binary-encounter-Bethe (BEB) theory on G0W0 levels//ωB97X-D3(BJ) gives gaseous Te(SiMe3)F (name: fluoro(trimethylsilyl)tellurium) (remark: not checked against measurements) an electron energy at the peak of the ionization cross section of 68 eV. binary-encounter-Bethe (BEB) theory on G0W0 levels//ωB97X-D3(BJ) predicts that gaseous Sb(SH)3 (name: tris(sulfanyl)antimony) (remark: not checked against measurements) has an electron energy at the peak of the ionization cross section of 58 eV. binary-encounter-Bethe (BEB) theory on G0W0 levels//ωB97X-D3(BJ) gives gaseous SiFCl3 (name: trichlorofluorosilane) (remark: not checked against measurements) an electron energy at the peak of the ionization cross section of 76 eV. binary-encounter-Bethe (BEB) theory on G0W0 levels//ωB97X-D3(BJ) gives gaseous P(SH)2 (name: bis(sulfanyl)phosphorus) (remark: not checked against measurements) an electron energy at the peak of the ionization cross section of 58 eV. binary-encounter-Bethe (BEB) theory on G0W0 levels//ωB97X-D3(BJ) predicts that gaseous SnH2(OH) (name: dihydrido(hydroxo)tin) (remark: not checked against measurements) has an electron energy at the peak of the ionization cross section of 68 eV. binary-encounter-Bethe (BEB) theory on G0W0 levels//ωB97X-D3(BJ) predicts that gaseous CFBrI2 (name: bromofluorodiiodomethane) (remark: not checked against measurements) has an electron energy at the peak of the ionization cross section of 62 eV. binary-encounter-Bethe (BEB) theory on G0W0 levels//ωB97X-D3(BJ) gives gaseous GeH2(iPr) (name: dihydrido(isopropyl)germanium) (remark: not checked against measurements) an electron energy at the peak of the ionization cross section of 65 eV. binary-encounter-Bethe (BEB) theory on Hartree-Fock orbitals with an ωB97M-V threshold gives gaseous As(SMe)3 (name: tris(methanethiolato)arsine) (remark: not checked against measurements) an electron energy at the peak of the ionization cross section of 64 eV. binary-encounter-Bethe (BEB) theory on G0W0 levels//ωB97X-D3(BJ) gives gaseous InMe2(OSiH3) (name: dimethyl(siloxo)indium) (remark: not checked against measurements) an electron energy at the peak of the ionization cross section of 74 eV. binary-encounter-Bethe (BEB) theory on G0W0 levels//ωB97X-D3(BJ) gives gaseous BOF2 (name: difluorooxoboron) (remark: not checked against measurements) an electron energy at the peak of the ionization cross section of 114 eV. binary-encounter-Bethe (BEB) theory on G0W0 levels//ωB97X-D3(BJ) gives gaseous NF (name: nitrogen monofluoride) (remark: not checked against measurements) an electron energy at the peak of the ionization cross section of 108 eV. binary-encounter-Bethe (BEB) theory on G0W0 levels//ωB97X-D3(BJ) predicts that gaseous ZnEt(tBu) (name: (tert-butyl)(ethyl)zinc) (remark: not checked against measurements) has an electron energy at the peak of the ionization cross section of 75 eV. binary-encounter-Bethe (BEB) theory on G0W0 levels//ωB97X-D3(BJ) gives gaseous InMeEt (name: ethyl(methyl)indium) (remark: not checked against measurements) an electron energy at the peak of the ionization cross section of 70 eV. binary-encounter-Bethe (BEB) theory on Hartree-Fock orbitals with an ωB97M-V threshold gives gaseous BCpMe2 (name: (cyclopentadienyl)dimethylborane) (remark: not checked against measurements) an electron energy at the peak of the ionization cross section of 74 eV. binary-encounter-Bethe (BEB) theory on G0W0 levels//ωB97X-D3(BJ) predicts that gaseous [InBr3]2 (name: indium tribromide dimer) (remark: not checked against measurements) has an electron energy at the peak of the ionization cross section of 65 eV. binary-encounter-Bethe (BEB) theory on G0W0 levels//ωB97X-D3(BJ) predicts that gaseous CHBr2 (name: dibromomethyl radical) (remark: not checked against measurements) has an electron energy at the peak of the ionization cross section of 63 eV.